Within DFT-r2SCAN, Nb6W5Al (Immm) is found to have an ε_2^inter(3 eV) of 19 and an ε_2^inter(5 eV) of 19. ZrNi2Pt (Cmcm) was studied in DFT-r2SCAN, where its ε_2^inter(3 eV) equals 21 and its ε_2^inter(5 eV) equals 10. Zr4GeTe4 (C2/m) was studied in r2SCAN+rVV10, where its ε_2^inter(3 eV) equals 9.0 and its ε_2^inter(5 eV) equals 10. NiSiAsP2 (Cm) was studied in DFT-r2SCAN, where its ε_2^inter(0.5 eV) equals 13, its ε_2^inter(0.75 eV) equals 18, its ε_2^inter(1 eV) equals 17, its ε_2^inter(1.25 eV) equals 14, its ε_2^inter(1.5 eV) equals 9.5 and its ε_2^inter(2 eV) equals 14. HfTiCoNi (F-43m) was studied in DFT-r2SCAN, where its ε_2^inter(3 eV) equals 15 and its ε_2^inter(5 eV) equals 14. Y3Au2Zn4 (C2/m) was studied in DFT-r2SCAN, where its ε_2^inter(3 eV) equals 5.5 and its ε_2^inter(5 eV) equals 7.9. Within DFT-r2SCAN, EuCu2Si2 (I4/mmm) is found to have an ε_2^inter(3 eV) of 11 and an ε_2^inter(5 eV) of 8.2. Hf4Ni3Cu (Pmm2) was studied in DFT-r2SCAN, where its ε_2^inter(0.5 eV) equals 70, its ε_2^inter(0.75 eV) equals 54, its ε_2^inter(1 eV) equals 42, its ε_2^inter(1.25 eV) equals 34, its ε_2^inter(1.5 eV) equals 26 and its ε_2^inter(2 eV) equals 18. face-centered cubic Rh was studied in DFT-r2SCAN, where its ε_2^inter(0.5 eV) equals 80, its ε_2^inter(0.75 eV) equals 60, its ε_2^inter(1 eV) equals 58, its ε_2^inter(1.25 eV) equals 54, its ε_2^inter(1.5 eV) equals 48 and its ε_2^inter(2 eV) equals 30. ZrTi2H4 (Fd-3m) was studied in DFT-r2SCAN, where its ε_2^inter(0.5 eV) equals 26, its ε_2^inter(0.75 eV) equals 35, its ε_2^inter(1 eV) equals 48, its ε_2^inter(1.25 eV) equals 49, its ε_2^inter(1.5 eV) equals 50 and its ε_2^inter(2 eV) equals 18. Within DFT-r2SCAN, Sc4MnRh5 (P4/mmm) is found to have an ε_2^inter(0.5 eV) of 90, an ε_2^inter(0.75 eV) of 67, an ε_2^inter(1 eV) of 44, an ε_2^inter(1.25 eV) of 32, an ε_2^inter(1.5 eV) of 20 and an ε_2^inter(2 eV) of 11. ScHf5Zr3 (P6_3/mcm) was studied in DFT-r2SCAN, where its ε_2^inter(0.5 eV) equals 92, its ε_2^inter(0.75 eV) equals 57, its ε_2^inter(1 eV) equals 40, its ε_2^inter(1.25 eV) equals 28, its ε_2^inter(1.5 eV) equals 23 and its ε_2^inter(2 eV) equals 20. Ba4PtAu2 (C2/m) was studied in DFT-r2SCAN, where its ε_2^inter(3 eV) equals 3.9 and its ε_2^inter(5 eV) equals 4.1. Within DFT-r2SCAN, NiRh3Ga4 (Fmmm) is found to have an ε_2^inter(3 eV) of 12 and an ε_2^inter(5 eV) of 6.0. Pd8Ag2Al (C2/m) was studied in DFT-r2SCAN, where its ε_2^inter(3 eV) equals 11 and its ε_2^inter(5 eV) equals 5.1. Within r2SCAN+rVV10, La4AsP2S (Imma) is found to have an ε_2^inter(0.5 eV) of 1.3, an ε_2^inter(0.75 eV) of 0.41, an ε_2^inter(1 eV) of 0.26, an ε_2^inter(1.25 eV) of 0.38, an ε_2^inter(1.5 eV) of 1.3 and an ε_2^inter(2 eV) of 5.4.